First-principles data

## tetragonal ScPt6Al in P4/mmm, No. 123, Ga substituting for Pt (GaPt) (next to 4 Al and 8 Pt), 1/24 substitution
r²SCAN results
substitution energy: -1.0 eV

## cubic Nb15Rh in Pm-3m, No. 221, Zr substituting for Nb (ZrNb) (site 4 of 4), 1/30 substitution
PET-MAD-S 1.6 (machine-learned potential) results
substitution energy: 0.1 eV

## monoclinic In3Ga3Al2Sb8 in Cm, No. 8, Si substituting for Ga (SiGa) (site 1 of 3), 1/9 substitution
LDA results
remark: doubtful: it includes the strain energy of another functional's geometry
substitution energy: 1.2 eV

## orthorhombic YWN2 in Pnma, No. 62, C substituting for N (CN) (next to 3 W and 3 Y), 1/16 substitution
GGA-PBEsol results
substitution energy: 1.9 eV

## Mg9Si5 in P63/m, Sb substituting for Mg (11-fold site), 1 in 18
LDA results
remark: doubtful: it includes the strain energy of another functional's geometry
substitution energy: 1.2 eV

## ilmenite cadmium metastannate in R-3, No. 148, As substituting for O (AsO), 1/24 substitution
SevenNet-0+D3(BJ) (machine-learned potential) results
substitution energy: 5.0 eV

## zinc-blende ZnS, Sc substituting for Zn (ScZn), 1/27 substitution
MACE-MPA-0 (machine-learned potential) results
substitution energy: -1.7 eV

## tetragonal Nb5Mo in P4/mmm, No. 123, Mn substituting for Nb (MnNb) (site 1 of 3), 1/20 substitution
HSE results
remark: doubtful: it includes the strain energy of another functional's geometry
substitution energy: 1.6 eV

## rhombohedral perovskite BiAlO3, Li substituting for Al (LiAl), 1/8 substitution
AM05 results
remark: doubtful: it includes the strain energy of another functional's geometry
substitution energy: 5.7 eV

## tetragonal SrTiO3 in I4/mcm, K substituting for Sr, 1 in 8
PET-OMat-S (machine-learned potential) results
substitution energy: 3.9 eV

## orthorhombic potassium silver carbonate in Ibca, No. 73, N substituting for O (NO) (4-fold site), 1/12 substitution
GGA-PBEsol results
substitution energy: 3.9 eV

## MgHg2Zn3Te6 in P3m1, Cd substituting for Hg (site 2 of 2), 1 in 8
HSE results
remark: doubtful: it includes the strain energy of another functional's geometry
substitution energy: -0.6 eV

## NaCdSb in P4/nmm, Al substituting for Cd, 1 in 8
r²SCAN+SOC results
remark: doubtful
substitution energy: 0.6 eV

## rhombohedral In4Te2SeS in R3m, No. 160, Bi substituting for Te (BiTe) (site 1 of 2), 1/8 substitution
HSE06+D3(BJ) results
remark: doubtful: it includes the strain energy of another functional's geometry
substitution energy: 1.6 eV

## Ca3Pd2Au7 in C2/m, Na substituting for Ca (20-fold site), 1 in 9
vdW-DF-C09 results
remark: doubtful: it includes the strain energy of another functional's geometry
substitution energy: 1.9 eV

## triclinic SnGe6 in P-1, No. 2, Si substituting for Sn (SiSn), 1/4 substitution
SG4 results
remark: doubtful: it includes the strain energy of another functional's geometry
substitution energy: -0.1 eV

## tetragonal LaYAl2 in P4/mmm, No. 123, Cd substituting for Al (CdAl), 1/16 substitution
GGA-PBEsol results
substitution energy: 0.1 eV

## CaF2-type nickel disilicide, Mg substituting for Si (MgSi), 1/32 substitution
r²SCAN results
remark: doubtful
substitution energy: -0.5 eV

## CaNiGe in P4/nmm, In substituting for Ge, 1 in 8
GGA-PBEsol results
substitution energy: 0.8 eV

## InTe in C2/m, Sn substituting for In (site 2 of 3), 1 in 18
OFR2 results
remark: doubtful: it includes the strain energy of another functional's geometry
substitution energy: 0.9 eV

## orthorhombic ordered Mg0.25Cd0.75Te in Amm2, No. 38, As substituting for Te (AsTe) (next to 2 Cd and 2 Mg), 1/16 substitution
AM05 results
remark: doubtful: it includes the strain energy of another functional's geometry
substitution energy: 1.7 eV

## trigonal SiBi4Te7 in P-3m1, No. 164, Pb substituting for Bi (PbBi) (site 1 of 2), 1/16 substitution
PET-MAD-S 1.6 (machine-learned potential) results
remark: doubtful: it includes the strain energy of another functional's geometry
substitution energy: -0.4 eV

## hexagonal TaNi in P6_3/mmc, No. 194, Pd substituting for Ni (PdNi), 1/18 substitution
TM results
remark: doubtful: it includes the strain energy of another functional's geometry
substitution energy: 0.3 eV

## TeO3 in R-3c, Rh substituting for Te, 1 in 8
PET-OMat-S (machine-learned potential) results
substitution energy: 2.8 eV

## tetragonal ZnGa3Al12 in P4/mmm, No. 123, Ge substituting for Al (GeAl) (site 3 of 5), 1/24 substitution
r²SCAN+SOC results
substitution energy: 0.7 eV

## In5AlP4As2 in Pm, Hg substituting for Al, 1 in 4
HSE results
substitution energy: 2.5 eV

## orthorhombic V3Ir5 in Amm2, No. 38, Ag substituting for Ir (Ag(Ir)) (site 2 of 3), 1/20 substitution
r²SCAN+SOC results
remark: doubtful: it includes the strain energy of another functional's geometry
substitution energy: 2.0 eV

## tetragonal Ti4O5 in I4/m, No. 87, Cd substituting for Ti (CdTi), 1/16 substitution
r²SCAN+SOC results
remark: doubtful: it includes the strain energy of another functional's geometry
substitution energy: 4.2 eV

## triclinic In5Al2NP6 in P1, No. 1, C substituting for P (CP) (site 3 of 6), 1/12 substitution
BEEF-vdW results
remark: doubtful: it includes the strain energy of another functional's geometry
substitution energy: 2.8 eV

## InSiTe3 in P-31m, B substituting for Si, 1 in 6
optB86b-vdW results
remark: doubtful: it includes the strain energy of another functional's geometry
substitution energy: 0.8 eV

## trigonal magnesium orthosilicate in P-3m1, No. 164, Ga substituting for Mg (GaMg) (site 1 of 2), 1/12 substitution
GGA-PBEsol results
substitution energy: 4.4 eV

## Zn2SnGeN4 in I-4, Al substituting for Zn (site 1 of 2), 1 in 8
OFR2 results
remark: doubtful: it includes the strain energy of another functional's geometry
substitution energy: -1.5 eV